Simulation summary

CCHCH₂CCCHCHC* → CHCHCCCH₂CHC* + C* on Ir(111) by harmonic transition-state theory on RPBE//rev-vdW-DF2 => 200 °C forward rate constant, log10(k/s⁻¹) -5.6, 300 °C forward rate constant, log10(k/s⁻¹) -2.4, 400 °C forward rate constant, log10(k/s⁻¹) -0.1, base-10 logarithm of the per-site reverse rate constant in s⁻¹ at 300 °C and unit coverages 1.7
loss of H from cyclo[CH₂CHCHCHCHCH](a) to yield C₆H₆(a) + H(a) on Rh(211) by harmonic transition-state theory on r2SCAN+rVV10//rev-vdW-DF2 (remark: the same calculation in rev-vdW-DF2 missed its lab check on barriers; the slab's lower magnetic state isn't used) => 200 °C forward rate constant, log10(k/s⁻¹) 10.5, 300 °C forward rate constant, log10(k/s⁻¹) 10.9, 400 °C forward rate constant, log10(k/s⁻¹) 11.3, base-10 logarithm of the per-site reverse rate constant in s⁻¹ at 300 °C and unit coverages 3.6
reaction Ta(N(CH3)2)4(NH)* → Ta(N(CH3)2)4* + NH* on N-terminated ε-TaN(10-11) by harmonic transition-state theory on RPBE//rev-vdW-DF2 (remark: no saddle was found on the path) => 200 °C forward rate constant, log10(k/s⁻¹) 8.5, 300 °C forward rate constant, log10(k/s⁻¹) 9.3, 400 °C forward rate constant, log10(k/s⁻¹) 9.9, base-10 logarithm of the per-site reverse rate constant in s⁻¹ at 300 °C and unit coverages 5.0
the reaction Al(C2H5)F* → Al(C2H5)* + F* on Al-terminated Al3Ti(110) by harmonic transition-state theory on optB88-vdW//rev-vdW-DF2 (remark: the same calculation in rev-vdW-DF2 missed its lab check on barriers) => 200 °C forward rate constant, log10(k/s⁻¹) 7.5, 300 °C forward rate constant, log10(k/s⁻¹) 8.5, 400 °C forward rate constant, log10(k/s⁻¹) 9.2, base-10 logarithm of the per-site reverse rate constant in s⁻¹ at 300 °C and unit coverages 11.9
the reaction Ru(chd)(CO)2* → Ru(chd)(CO)* + CO* on Ru(10-15), chd: 1,3-cyclohexadiene by harmonic transition-state theory on r2SCAN+rVV10//rev-vdW-DF2 (remark: the same calculation in rev-vdW-DF2 missed its lab check on barriers) => 200 °C forward rate constant, log10(k/s⁻¹) 11.6, 300 °C forward rate constant, log10(k/s⁻¹) 11.9, 400 °C forward rate constant, log10(k/s⁻¹) 12.0, base-10 logarithm of the per-site reverse rate constant in s⁻¹ at 300 °C and unit coverages 9.8
the reaction CH3CHO* → CH3CO* + H* on Ni/Si-terminated NiSi(111) by harmonic transition-state theory on r2SCAN+rVV10//rev-vdW-DF2 (remark: the same calculation in rev-vdW-DF2 missed its lab check on barriers) => 200 °C forward rate constant, log10(k/s⁻¹) 6.8, 300 °C forward rate constant, log10(k/s⁻¹) 7.9, 400 °C forward rate constant, log10(k/s⁻¹) 8.6, base-10 logarithm of the per-site reverse rate constant in s⁻¹ at 300 °C and unit coverages 5.0, base-10 logarithm of the reactive sticking coefficient at 300 °C 0.0
MoOBr* → MoBr* + O* on the Si-terminated tetragonal MoSi₂(112) surface by harmonic transition-state theory on r2SCAN+rVV10//rev-vdW-DF2 (remark: the same calculation in rev-vdW-DF2 missed its lab check on barriers) => 200 °C forward rate constant, log10(k/s⁻¹) 0.5, 300 °C forward rate constant, log10(k/s⁻¹) 2.6, 400 °C forward rate constant, log10(k/s⁻¹) 4.1, base-10 logarithm of the per-site reverse rate constant in s⁻¹ at 300 °C and unit coverages 2.8
SiHCH₂CHCH₂* dissociation to SiCH₂CHCH₂* + H* on Si-terminated IrSi(011) (cell axes ordered b < a < c) by harmonic transition-state theory on rev-vdW-DF2 (remark: this method missed its lab check on barriers) => 200 °C forward rate constant, log10(k/s⁻¹) 8.9, 300 °C forward rate constant, log10(k/s⁻¹) 9.7, 400 °C forward rate constant, log10(k/s⁻¹) 10.2, base-10 logarithm of the per-site reverse rate constant in s⁻¹ at 300 °C and unit coverages 9.3
reaction Al(N(CH3)2)* → Al* + N(CH3)2* on Al/Ni-terminated NiAl(110) precovered with 6.4 O per nm², cell cross-section 0.94 nm^2 by harmonic transition-state theory on r2SCAN+rVV10//rev-vdW-DF2 (remark: the same calculation in rev-vdW-DF2 missed its lab check on clean surfaces' barriers; the surface itself rearranges; the search may have missed a lower arrangement of the layer) => 200 °C forward rate constant, log10(k/s⁻¹) -7.4, 300 °C forward rate constant, log10(k/s⁻¹) -4.0, 400 °C forward rate constant, log10(k/s⁻¹) -1.6, base-10 logarithm of the per-site reverse rate constant in s⁻¹ at 300 °C and unit coverages 5.6
NH₃(a) → NH₂(a) + H(a) on the Ni(111) facet by harmonic transition-state theory on r2SCAN+rVV10//rev-vdW-DF2 (remark: the same calculation in rev-vdW-DF2 missed its lab check on barriers) => 200 °C forward rate constant, log10(k/s⁻¹) 0.3, 300 °C forward rate constant, log10(k/s⁻¹) 2.4, 400 °C forward rate constant, log10(k/s⁻¹) 3.9, base-10 logarithm of the per-site reverse rate constant in s⁻¹ at 300 °C and unit coverages 1.9, base-10 logarithm of the reactive sticking coefficient at 300 °C -4.4
the reaction CH2NH* → CHNH* + H* on Si-terminated TiSi(210) (axes b < c < a) by harmonic transition-state theory on RPBE//rev-vdW-DF2 => 200 °C forward rate constant, log10(k/s⁻¹) 7.0, 300 °C forward rate constant, log10(k/s⁻¹) 8.1, 400 °C forward rate constant, log10(k/s⁻¹) 8.8, base-10 logarithm of the per-site reverse rate constant in s⁻¹ at 300 °C and unit coverages 8.6, base-10 logarithm of the reactive sticking coefficient at 300 °C -3.6
RhCl(PF₃)₂* → RhCl(PF₃)* + PF₃* on Si-terminated RhSi(011) (MnP type, lattice parameters b < a < c) by harmonic transition-state theory on r2SCAN+rVV10//rev-vdW-DF2 (remark: the same calculation in rev-vdW-DF2 missed its lab check on barriers; it probably has a faster way to split) => 200 °C forward rate constant, log10(k/s⁻¹) 3.2, 300 °C forward rate constant, log10(k/s⁻¹) 4.8, 400 °C forward rate constant, log10(k/s⁻¹) 5.9, base-10 logarithm of the per-site reverse rate constant in s⁻¹ at 300 °C and unit coverages 6.9, base-10 logarithm of the reactive sticking coefficient at 300 °C 0.0
the reaction EtCpH* → (EtCp)* + H* on Co(0001), EtCpH: 1-ethylcyclopentadiene by harmonic transition-state theory on r2SCAN+rVV10//rev-vdW-DF2 (remark: the same calculation in rev-vdW-DF2 missed its lab check on barriers) => 200 °C forward rate constant, log10(k/s⁻¹) 10.6, 300 °C forward rate constant, log10(k/s⁻¹) 11.0, 400 °C forward rate constant, log10(k/s⁻¹) 11.4, base-10 logarithm of the per-site reverse rate constant in s⁻¹ at 300 °C and unit coverages 4.6, base-10 logarithm of the reactive sticking coefficient at 300 °C 0.0
reaction MoBr₂* + H* → MoBr* + HBr* on the Mo(110) surface by harmonic transition-state theory on rev-vdW-DF2 (remark: this method missed its lab check on barriers; probably too high; only an estimate, as no saddle converged) => common logarithm of the rate constant of the forward reaction in s⁻¹ per site, at 200 °C and unit coverages -12.5, common logarithm of the rate constant of the forward reaction in s⁻¹ per site, at 300 °C and unit coverages -7.8, common logarithm of the rate constant of the forward reaction in s⁻¹ per site, at 400 °C and unit coverages -4.5
transfer of one N(CH₃)₂ ligand from adsorbed Al(N(CH₃)₂)2 to the Al/Rh-terminated RhAl(110) surface to leave adsorbed Al(N(CH₃)₂) by harmonic transition-state theory on rev-vdW-DF2 (remark: this method missed its lab check on barriers) => 200 °C forward rate constant, log10(k/s⁻¹) 6.1, 300 °C forward rate constant, log10(k/s⁻¹) 7.5, 400 °C forward rate constant, log10(k/s⁻¹) 8.5, base-10 logarithm of the per-site reverse rate constant in s⁻¹ at 300 °C and unit coverages 9.7
*SiI₂ → *SiI + *I on CoSi₂(111) (Si-terminated) by harmonic transition-state theory on optB88-vdW//rev-vdW-DF2 (remark: the same calculation in rev-vdW-DF2 missed its lab check on barriers) => 200 °C forward rate constant, log10(k/s⁻¹) 10.2, 300 °C forward rate constant, log10(k/s⁻¹) 10.6, 400 °C forward rate constant, log10(k/s⁻¹) 10.9, base-10 logarithm of the per-site reverse rate constant in s⁻¹ at 300 °C and unit coverages 8.7, base-10 logarithm of the reactive sticking coefficient at 300 °C 0.0